Computed values

Q: What does r²SCAN+rVV10, against HSE06's band edges give for a F-site vacancy (V_F) in Sr3Cd2Sb2F4 in I4/mmm?
A: The defect's donor level, below the conduction-band bottom is 0.99 eV, the defect's acceptor level, above the valence-band top is 1.47 eV and the defect's deepest level, from the nearer band edge is 0.69 eV.